Calculated properties

r2SCAN on r2SCAN+rVV10 geometries predicts that a surface Co atom (bonded to 7 Si, and to Cl and Mo of the adsorbate; 0.4 Å below the adsorbate-free surface's top heavy atom) beside reacted MoCl5 (split into Cl3Mo (on Co and Si), Cl (on Co and Si) and Cl (on Si)) on CoSi2(111) (bare, Si-Co-Si termination) (coverage 0.91 × 10¹⁴ cm⁻²) (remark: other products may be lower) has a ground-state Bader charge of Co of -0.61 e and an atoms-in-molecules (AIM) charge on Co with the core vacancy present and its charge counted of -0.41 e.

DFT (r2SCAN) gives interstitial hydrogen (H_i) diffusion in sphalerite zinc telluride (path: the lowest for long-range travel, charge +1) (remark: a rival form or path lies close; not checked against measurements) a ΔP_min, lowest principal value of the transition-state elastic dipole tensor less the orientational average of the ground-state one (P > 0 for expansion) of -4.9 eV, a middle eigenvalue of ΔP = P_saddle − ⟨P_ground state⟩, with ⟨ ⟩ the average over orientations (positive for lattice expansion) of -1.0 eV and a largest principal value of the saddle-point elastic dipole tensor relative to the orientationally averaged ground-state dipole tensor (positive for lattice expansion) of -0.9 eV.

B2GP-PLYP-D3(BJ)//ωB97X-D3(BJ) gives the gas-phase dissociative ionization e⁻ + HfCpMe → HfCp⁺ + CH3 + 2 e⁻ (remark: not checked against measurements; a ground state's spin is unsure) an Eth (thermochemical, 0 K) of 9.02 eV.

HSE06 on r2SCAN geometries gives a Zn atom (bonded to 4 O; 3.05 Å from the defect) at interstitial H (charge +1; as a hydroxyl; nearest metals Zn at 2.5 Å, In at 2.5 Å, Ga at 2.6 Å, Zn at 2.7 Å and Zn at 3.0 Å) in amorphous InGaZnO_x (In/Ga/Zn molar ratio 5/1/6) (remark: such values missed their lab check; a learned potential made the glass; includes a lasting rearrangement of the glass) a C_Q(⁶⁷Zn) of 14.9 MHz.

r2SCAN+rVV10 gives the reaction CBr4(g) → CBr3* + Br* (dissociative adsorption; CBr3 goes to the As atom and Br to the Ga atom) at two bonded surface atoms (bare Ga and bare As) on clean GaAs(111)A-(2×2) surface (1.66 nm² simulation cell) (remark: not checked against measurements) an adsorption energy before reaction (negative if bound) of -0.62 eV and a reaction energy ΔE, separated reactants → product, at the most favorable site found of -1.24 eV.

LAK on r2SCAN geometries gives an In atom (bonded to 6 O at 2.12 to 2.61 Å) in amorphous InGaZnO_x (In/Ga/Zn molar ratio 2/2/1) (non-defective cell, melt-quench realization 1) (remark: such values missed their lab check, which had only other elements; a learned potential made the glass) a nuclear quadrupole interaction constant C_Q(¹¹⁵In) of 313 MHz.

DFT (PBEsol) predicts that Sn-doped polar orthorhombic HfO2 (Pca2₁) with Sn on 25% of cation sites (zero external stress, single Hf24Sn8O64 SQS cell, concerted ferroelectric switching by O migration across the cation layers via Pbcm) (remark: not checked against measurements) has a ferroelectric switching barrier of 167.6 meV per formula unit, an energy of the switched state referenced to the as-built state, dopants staying on the same sites of 1.2 meV per formula unit and a spontaneous polarization Ps (half the switched charge along c) of 75.7 μC/cm².

HSE06 on r2SCAN geometries gives a Ga atom (bonded to 4 O; 3.86 Å from the defect) at an O vacancy holding one H (charge -1; as H on metal; the missing O was bonded to 1 In, 1 Ga and 2 Zn; nearest metals Ga at 1.2 Å, Ga at 1.7 Å, Ga at 2.8 Å, Zn at 3.0 Å and In at 3.3 Å) in amorphous InGaZnO4 cooled from the melt at 3 K/ps (remark: such values missed their lab check; a learned potential made the glass; it may ionize in a larger cell; metals trap two of the electrons, and in HSE06 such forms are almost never as stable as charge +1; the sign means little, as η is near 1) a C_Q(⁷¹Ga) of -11.2 MHz.

PBE0-D3(BJ) gives gaseous [GaCl2(SH)]2 a d_Ga-Cl (central atom-ligand bond) of 2.130 angstrom, a d_Ga-S (central atom-ligand bond) of 2.364 angstrom, an intrinsic atomic orbital (IAO) charge of the central Ga atom of 0.65 e, a QTAIM atomic charge q(Ga) at the central atom of 1.53 e and a distance between the two central atoms of 3.167 angstrom.

r2SCAN on r2SCAN+rVV10 geometries predicts that a surface Cu atom (bonded to 9 Cu, and to 2 C of the adsorbate; 0.2 Å above the adsorbate-free surface's top heavy atom) beside intact adsorbed C2H4 on bare Cu(111) surface (coverage 1.14 × 10¹⁴ cm⁻²) has a ground-state Bader charge of Cu of 0.13 e and an atoms-in-molecules (AIM) charge on Cu with the core vacancy present and its charge counted of 0.60 e.

r2SCAN+rVV10 predicts that SiMe3(NHSiMe3) adsorbed on bare θ-TaN(0001), ending in Ta (non-dissociative adsorption, θ = 1.12 nm⁻²) (remark: this method missed its lab check; the surface is metastable, as it has a lower form; at best metastable, as a reacted form is lower in r2SCAN+rVV10) has a ΔE_ads (negative means binding) of -1.01 eV.

rev-vdW-DF2//r2SCAN+rVV10 gives the reaction O-Mg(C5H5)* + NH3 → O-Mg(NH2)* + CpH (co-reactant's ligand exchange; following O-H* + MgCp2 → O-Mg(C5H5)* + CpH; the grafted Mg is bonded to one O and one OH of the surface) on silanol-terminated SiO2(101) in the α-cristobalite structure, αOH = 4.9 OH/nm² (single silanols only) (1.63 nm² simulation cell) (remark: r2SCAN+rVV10 missed its lab check on barriers; other bonds change too) a barrier for the back reaction of the adsorbed products of 1.42 eV.

B2GP-PLYP-D3(BJ)//ωB97X-D3(BJ) gives the gas-phase dissociation Mo(NtBu)(OH)2 → Mo(OH)2 + NtBu (remark: not checked against measurements; a ground state's spin is unsure) a dissociation energy at 0 K of 5.25 eV.

DFT (LDA) gives wurtzite ZnO with 50% Mg on the cation sublattice ((0001)-oriented film at +1% biaxial strain, single Zn24Mg24O48 special quasirandom structure, monodomain) (remark: not checked against measurements) a stiffness matrix element C11 of 207 GPa, a stiffness matrix element C12 of 119 GPa, a stiffness matrix element C13 of 110 GPa, a stiffness matrix element C33 of 160 GPa and a stiffness matrix element C44 of 49 GPa.

r2SCAN+rVV10 gives perovskite-structured LaAlO3 ((001) epilayer with 0% biaxial strain, sp. gr. C2/c) (remark: not checked against measurements; its symmetry isn't settled) an effective number of neighbours coordinating aluminum of 6, a maximum atomic displacement of Al relative to its ideal position of 0.00 angstrom and a maximum atomic displacement of O relative to its ideal position of 0.15 angstrom.

r2SCAN+rVV10 predicts that perovskite (BaTiO3)_8 containing 4 substitutional Zr at Ti positions (single SQS, fully relaxed, space group Cc, pseudocubic a ≤ b ≤ c) (remark: this method missed its lab check; the cell is polar, so this may be a frozen ferroelectric's response) has a soft-mode frequency ωs in the a direction of 118 cm-1, a frequency of the soft mode polarized along b of 109 cm-1, a soft-mode frequency along the c axis of 109 cm-1, a relative contribution of the soft mode to the lattice dielectric constant along a of 0.47, a soft-mode share of the b-axis lattice permittivity of 0.23 and a relative weight of the soft mode in the phonon part of the permittivity (E ∥ c) of 0.23.

r2SCAN ΔSCF on HSE06 geometries gives a Si atom (bonded to 1 O at 1.70 Å and 2 Si at 2.44 to 2.46 Å; 1.3 Å from the defect's centre; 1.7 Å into the Si from the interface) at a Si vacancy (charge 0; 0.6 Å into the Si from the interface) in a stack of Si4O5N2/Si(001) stack (remark: atoms' shifts narrowly missed their lab check; one small model of the interface; atoms move off their sites; the frozen core made Si's shifts 12% too large in test molecules) an EB(Si 2p, with defect) − EB(Si 2p, same atom without defect) of 1.73 eV.

r2SCAN+rVV10 predicts that the reaction Si2H6(g) → SiH3* + SiH3* (dissociative adsorption) at two bonded surface atoms (bare Ge and bare Ge) on otherwise H-covered Si(110) (1.25 nm² cell) has a TS bond distance Si-Ge, shorter of the two bonds formed in the reaction of 2.57 angstrom, a distance between Si and Ge at the transition state, the longer of two bonds the reaction forms of 2.61 angstrom, a d(Si–Si) at the TS (bond cleaved) of 2.54 angstrom and a minimum possible magnitude of the imaginary frequency at the saddle point of 181 cm-1.

DFT (r2SCAN) predicts that an O atom (bonded to 3 Ga; 2.68 Å from the defect) at an O vacancy holding two H (charge 0; as two H on metals; the missing O was bonded to 3 Ga; nearest metals Ga at 1.7 Å, Ga at 1.9 Å, Ga at 2.1 Å, Ga at 2.9 Å and Ga at 3.2 Å) in amorphous Ga2O3 (remark: such values missed their lab check; a learned potential made the glass) has a ¹⁷O quadrupolar coupling constant C_Q of 5.70 MHz and an asymmetry parameter of the nuclear quadrupole interaction of 0.61.

rev-vdW-DF2 gives Si on S's site in free-standing monolayer 1T-HfS2 (remark: not checked against measurements) a formation energy when neutral (from diamond-structure Si and α-S) of 4.91 eV.

r2SCAN + T-matrix predicts that substitutional sodium on the carbon site (Na_C) in 3C-carborundum (relaxed off-site Na configuration, +3 charge state) (remark: not checked against measurements; the defect's scattering is probably a little low; a weak resonance can come from the cell's size; rough, as an atom is too loosely held to be harmonic) has a phonon frequency at the scattering resonance of 1.9 THz.

ωB97M-V//ωB97X-D3(BJ) predicts that the gas-phase ion-pair formation e⁻ + InH2(iPr) → InH2⁻ + iPr⁺ + e⁻ (remark: not checked against measurements) has an Eth (thermochemical, 0 K) of 8.18 eV.

DD-r2SCAN gives the oxygen–oxygen complex (O_i–O_i) in m-hafnium dioxide (charge-state-specific ground-state geometry) (remark: the supercell may bias an open shell's anisotropy; not checked against measurements) a minimum principal component of the elastic dipole tensor, charge state +1, Fermi level at the valence band maximum (positive for expansion) of 6.5 eV, a second-largest principal value of the elastic dipole tensor Pij at q = +1 with the Fermi level at the valence band edge (positive sign for expansion) of 14.6 eV and a P_max(q = +1, EF = E_VBM), largest eigenvalue of the elastic dipole tensor (positive = expansion) of 16.5 eV.

transition-state theory with Eckart tunneling on ωB97M-V//ωB97X-D3(BJ) predicts that the gas-phase abstraction reaction of Ga(C2H5)3 with OH to give Ga(C2H4)(C2H5)2 and H2O (remark: in ωB97M-V at 300 °C it's limited by collisions, so only an upper bound; overstated, as the saddle lies below the reactants) has a log₁₀ reaction probability per collision (100 °C, high-pressure limit) of 0.0, a log₁₀ reaction probability per collision (200 °C, high-pressure limit) of 0.0, a log₁₀ reaction probability per collision (300 °C, high-pressure limit) of 0.0 and a log₁₀ reaction probability per collision (400 °C, high-pressure limit) of 0.0.